DFT results

Within r²SCAN, from the optical spectrum, Cr3AlC2 (space group P63/mmc) is found to have an ωp,intra of 3.19 eV.
CuAsTe (space group Pnma) was studied in r²SCAN+rVV10, from the optical spectrum, where its ωp,intra equals 1.85 eV.
Bi4AsTe7 (space group P-3m1) was studied in r²SCAN, from the optical spectrum, where its ωp,intra equals 1.98 eV.
Within r²SCAN, from the optical spectrum, Sc3MgRu2 (space group P4/mmm) is found to have an ωp,intra of 4.68 eV.
Ba6Ti7Ta9O42 (space group Cm) was studied in r²SCAN, from the optical spectrum, where its ωp,intra equals 0.95 eV.
TiTa2Nb2 (space group C2/m) (wavelength: 633, thickness: 10) was studied in PBEsol, from the optical spectrum, where its ωp,intra equals 6.00 eV.
Within r²SCAN, from the optical spectrum, Nd3ZnO (space group Cmcm) is found to have an ωp,intra of 2.75 eV.
Y5Sb3 (space group P63/mcm) was studied in r²SCAN, from the optical spectrum, where its ωp,intra equals 2.52 eV.
Y2ZrN3 (space group C2/m) was studied in r²SCAN, from the optical spectrum, where its ωp,intra equals 5.17 eV.
BiThTe (space group P4/nmm) was studied in r²SCAN+rVV10, from the optical spectrum, where its ωp,intra equals 4.36 eV.
Within r²SCAN, from the optical spectrum, Au2InTe3 (space group Cc) is found to have an ωp,intra of 2.87 eV.
Ti2InN MAX phase was studied in r²SCAN, from the optical spectrum, where its ωp,intra equals 3.39 eV.